r2SCAN meta-GGA gives the (0 1 0) surface of MnTaB$_3$ (Cmcm) a ΔE$_{ads}$ of undissociated H$_2$O at the r²SCAN level of -0.50 eV. r2SCAN meta-GGA predicts that the (2 1 1) surface of InTa$_3$ (Pm$\bar{3}$n) has a ΔE$_{ads}$ of undissociated H$_2$O at the r²SCAN level of -1.15 eV. r2SCAN meta-GGA predicts that the (3 1 $\bar{1}$) surface of CoTa$_2$Si$_2$ (C2/m) has a ΔE$_{ads}$ of undissociated H$_2$O at the r²SCAN level of -0.96 eV. r2SCAN meta-GGA predicts that the (1 0 1) surface of CuGe$_2$As$_3$ (Cc) has a ΔE$_{ads}$ of undissociated H$_2$O at the r²SCAN level of -0.67 eV. r2SCAN meta-GGA predicts that the (3 1 0) surface of B1 titanium carbide has a ΔE$_{ads}$ of undissociated H$_2$O at the r²SCAN level of -1.11 eV. r2SCAN meta-GGA predicts that the (1 0 0) surface of dititanium carbide (Ti$_2$C) (Fd$\bar{3}$m) has a ΔE$_{ads}$ of undissociated H$_2$O at the r²SCAN level of -0.74 eV. r2SCAN meta-GGA predicts that the (11-20) surface of Mn2Ru4GaGe (R-3m) has a ΔE$_{ads}$ of undissociated H$_2$O at the r²SCAN level of -0.56 eV. r2SCAN meta-GGA predicts that the (0001) surface of hafnium lead carbide MAX phase has a ΔE$_{ads}$ of undissociated H$_2$O at the r²SCAN level of -0.88 eV.